Formula & System & Method & Remark & Segregation energy at the most stable site, relative to an interstitial site in bulk TiN (negative = favourable) [eV] \\
\hline
interstitial Al at the Σ5 (210)[001] symmetric tilt grain boundary in rock-salt TiN & solute coverage of one atom per 0.80 nm² & DFT-PBEsol & not checked against measurements & -7.56 \\